Task: estimate the mBEEF result for the (001) SrCa2Ir surface in Cmcm (13.8 Å thick) (remark: doubtful: it includes the strain energy of another functional's geometry).
Answer: surface energy 0.4 J/m2

Q: What does SG4 give for the (110) CaMgGa2 surface in Fm-3m (7.3 Å thick)?
A: The work function is 3.6 eV.

Task: estimate the r2SCAN result for the (010) Ca2YAu3 surface in Cmmm (22.8 Å thick).
Answer: mean distance to the nearest neighbour 3.039 Å, distance between the film's outermost nuclei 20.56 Å and shortest distance between two atoms 2.919 Å

Task: estimate the HSE06 result for the C(i)[0] defect in Mo2N3 in Cm (30-atom supercell, N-rich conditions) (remark: doubtful: it includes the strain energy of another functional's geometry).
Answer: formation energy 3.1 eV

Task: estimate the PET-MAD-S 1.6 (machine-learned potential) result for WPt2Cu in P4/mmm.
Answer: shear modulus (Hill average) 109.8 GPa, Young's modulus (Hill average) 280.9 GPa, elastic constant C11 370.5 GPa, elastic constant C12 101.9 GPa, elastic constant C13 162.8 GPa and elastic constant C33 307.6 GPa

Q: What does OFR2 give for Zr3Ti5PN7 in C222 (middle pair) (remark: doubtful: it includes the strain energy of another functional's geometry)?
A: The interaction energy of the pair (negative for attraction) is 0.732 eV.

Q: What does r2SCAN give for the Al(Ge) defect in YPt2Ge in Pnma (site fraction 1/8)?
A: The substitution energy is -0.7 eV.

Task: estimate the r2SCAN result for MnFe3Ni2 in P4mm (remark: doubtful: it relaxed to a cell whose proportions differ from the given one's by over 8%).
Answer: magnetic moment 2.4 μB/atom

Q: What does PBEsol give for the V(F)[0] defect (site 3 of 4) in KHTeOF4 in P2_1 (32-atom simulation cell)?
A: The computed widest gap near the Fermi level is 2.928 eV and the computed gap between filled and empty levels is 0.863 eV.

Task: estimate the PET-OMat-S (machine-learned potential) result for the (11-20) Sc2SbSe surface in P-6m2 (5.9 Å thick).
Answer: surface energy 0.9 J/m2

Q: What does MS-PBEl give for Na2CdTiO4 in I-4 (remark: doubtful: it includes the strain energy of another functional's geometry)?
A: The formation energy is -2.0 eV/atom.

Task: estimate the PBEsol result for the (110) MgIr2In surface in Fm-3m (6.7 Å thick).
Answer: surface energy 1.9 J/m2

Q: What does LDA give for a neutral N vacancy (site 1 of 3) in SrCa2WN4 in Pmn21 (32-atom cell)?
A: The net spin moment of the cell is 1 μB and the largest spin moment on one atom is 0.105 μB.

Q: What does r2SCAN+D3(BJ) give for a sheet of Ga4Se3S in Cm (1 layer)?
A: The computed band gap is 2.5 eV.

Task: estimate the HISS result for HfNbNiSi2 in C2/m.
Answer: density of states within about 0.4 eV of the Fermi level 0.335 states/eV per atom

Task: estimate the LDA result for the Pb(Al) defect in K2AlH5 in P4/mmm (site fraction 1/4) (remark: doubtful: the moment doesn't fit the electron count, so bands are partly filled on this k-mesh).
Answer: net spin moment of the cell 0.548 μB and largest spin moment on one atom 0.078 μB

Task: estimate the HSE06 result for the (11-20) surface of RbBiF6 in R-3 (7.8 Å film).
Answer: electron affinity 5.9 eV

Q: What does PBEsol+D3 give for Mg2Pb2S3Se in Pm?
A: The computed widest gap near the Fermi level is 0.742 eV and the computed gap between filled and empty levels is 0.742 eV.

Q: What does r2SCAN+D3(BJ) give for a 2D sheet of As4S3Te3 (remark: doubtful)?
A: The ionization potential is 6.0 eV.

Task: estimate the PBEsol result for Ag substituting for Ir in TiIrCo6 in P4/mmm (1 in 4).
Answer: lattice constant a 3.538 Å, lattice constant c 7.184 Å, mean distance from the doped site to its 12 nearest neighbours 2.547 Å and change in volume per atom 1.790 %

Task: estimate the HSE06 result for the V(Ni)[0] defect (next to 4 In and 8 Ni) in TaNi6In in P4/mmm (32-atom simulation cell) (remark: doubtful: the average over energy may be far from the value at the Fermi level itself, and can even change the other way).
Answer: density of states within about 0.4 eV of the Fermi level 0.204 states/eV per atom

Q: What does TM give for the (101) LaIrSbO surface in P4/nmm (7.6 Å thick) (remark: doubtful: it includes the strain energy of another functional's geometry)?
A: The surface energy is 1.2 J/m2.

Q: What does r2SCAN give for the (11-20) TiMo2 surface in P-3m1 (8.8 Å thick)?
A: The work function is 4.4 eV.

Task: estimate the HSE06+D3 result for a 2D sheet of RhPoBr in C2/m (layer count 1).
Answer: computed smallest direct gap 2.205 eV